First-principles data

* MnGaGe [P4/nmm], spins alternating (100) planes: r2SCAN density of states within about 0.4 eV of the Fermi level 0.414 states/eV per atom, largest spin moment on one atom 3.461 μB, energy relative to the ferromagnetic start -21.86 meV per Mn atom; vs experiment: MnGaGe (Cu2Sb type, P4/nmm): ordered moment 1.66 μB (for Mn, M(I) site)
* Ba$_{3}$Sc$_{2}$HfO$_{9}$ [P$\bar{3}$m1, trigonal], -1% biaxial strain in the (0001) plane: vdW-DF-cx density of states within about 0.4 eV of the Fermi level 0.785 states/eV per atom, energy relative to the unstrained cell 2.160 meV/atom, mean in-plane stress, positive in tension -2.459 GPa
* HfZrFe4 [P-3m1]: r2SCAN density of states within about 0.4 eV of the Fermi level 0.516 states/eV per atom, spin polarisation near the Fermi level 3.04 %, shear modulus (Hill average) 87.08 GPa, Young's modulus (Hill average) 216.8 GPa, elastic constant C11 269.1 GPa, elastic constant C12 78.76 GPa
* Hf$_{2}$ZrTiSe$_{8}$ [P2, monoclinic], -1.6% biaxial strain in the (100) plane: optB88-vdW density of states within about 0.4 eV of the Fermi level 0.203 states/eV per atom
* Ta8Ru3Mg [P4/mmm]: PBEsol density of states within about 0.4 eV of the Fermi level 0.825 states/eV per atom
* Hf$_{2}$TiVO$_{8}$ [Pmm2, orthorhombic], +1.6% uniaxial strain along [010], other dimensions held: PBEsol density of states within about 0.4 eV of the Fermi level 0.254 states/eV per atom, spin polarisation near the Fermi level 82.94 %, largest spin moment on one atom 0.923 μB, energy relative to the unstrained cell 2.895 meV/atom, uniaxial stress, positive in tension 4.861 GPa
* Zr$_{6}$Co$_{4}$AgAu [I4/mmm, tetragonal], +1% uniaxial strain along [001], other dimensions held: r2SCAN density of states within about 0.4 eV of the Fermi level 1.108 states/eV per atom, energy relative to the unstrained cell 0.956 meV/atom, uniaxial stress, positive in tension 1.711 GPa
* Sn$_{2}$Re$_{2}$Se$_{5}$Te$_{3}$ [P3m1, trigonal], at 6 GPa: r2SCAN (remark: doubtful: the average over energy may be far from the value at the Fermi level itself, and can even change the other way) density of states within about 0.4 eV of the Fermi level 0.539 states/eV per atom
* Cu2GaFeO4 [P-6m2]: PBEsol+SOC density of states within about 0.4 eV of the Fermi level 0.452 states/eV per atom, largest spin moment on one atom 3.534 μB, largest orbital moment on one atom, in size 0.039 μB
* Cu3SbTe4 [Pmm2], Aem2 order: HSE06 density of states within about 0.4 eV of the Fermi level 0.315 states/eV per atom
* CoAuCuBi3 [P-3m1]: SG4 density of states within about 0.4 eV of the Fermi level 0.675 states/eV per atom
* La$_{4}$Pd$_{3}$Rh [Cm, monoclinic], Cm order: mBEEF density of states within about 0.4 eV of the Fermi level 0.664 states/eV per atom
* Pb [I4/mmm, tetragonal]: HSEsol density of states within about 0.4 eV of the Fermi level 0.446 states/eV per atom
* Sc3VN4 [P2/c]: r2SCAN density of states within about 0.4 eV of the Fermi level 0.284 states/eV per atom, largest spin moment on one atom 1.441 μB
* ordered ZrSe$_{1.6}$Te$_{0.4}$ [P3m1, trigonal], -2% biaxial strain in the (0001) plane: rev-vdW-DF2 density of states within about 0.4 eV of the Fermi level 0.247 states/eV per atom, energy relative to the unstrained cell 6.911 meV/atom, mean in-plane stress, positive in tension -2.277 GPa
* VCo$_{3}$ [P6$_{3}$/mmc, hexagonal]: r2SCAN density of states within about 0.4 eV of the Fermi level 0.816 states/eV per atom
* CoPt$_{6}$Al [P4/mmm, tetragonal]: PBEsol density of states within about 0.4 eV of the Fermi level 1.006 states/eV per atom, largest spin moment on one atom 2.043 μB
* Pd$_{2}$Ni [Pnma, orthorhombic], spins alternating (010) planes: r2SCAN density of states within about 0.4 eV of the Fermi level 0.919 states/eV per atom, largest spin moment on one atom 1.137 μB, energy relative to the ferromagnetic start 13.23 meV per Ni atom
* Ca$_{2}$NiO$_{4}$ [I4/mmm, tetragonal], spins ferromagnetic: r2SCAN density of states within about 0.4 eV of the Fermi level 0.697 states/eV per atom, spin polarisation near the Fermi level -10.57 %, largest spin moment on one atom 0.326 μB
* Nb$_{4}$GaC$_{3}$ [P6$_{3}$/mmc, hexagonal], -1.6% biaxial strain in the (0001) plane: PBEsol density of states within about 0.4 eV of the Fermi level 0.304 states/eV per atom, energy relative to the unstrained cell 9.866 meV/atom, mean in-plane stress, positive in tension -7.753 GPa
* TiV$_{3}$S$_{2}$Se$_{4}$Te$_{2}$ [P3m1, trigonal]: r²SCAN+D3(BJ) density of states within about 0.4 eV of the Fermi level 0.405 states/eV per atom, spin polarisation near the Fermi level 18.80 %, largest spin moment on one atom 1.204 μB
* Ti$_{3}$TaSe$_{8}$ [P$\bar{3}$m1, trigonal]: HSE06 density of states within about 0.4 eV of the Fermi level 0.256 states/eV per atom
* NbMo$_{3}$Se$_{6}$Te$_{2}$ [P3m1, trigonal], -1.6% biaxial strain in the (0001) plane: rev-vdW-DF2 (remark: doubtful: the average over energy may be far from the value at the Fermi level itself, and can even change the other way) density of states within about 0.4 eV of the Fermi level 0.320 states/eV per atom
* Ca$_{4}$Ir$_{4}$Ga$_{2}$SiGe [I4mm, tetragonal]: HISS+SOC density of states within about 0.4 eV of the Fermi level 0.330 states/eV per atom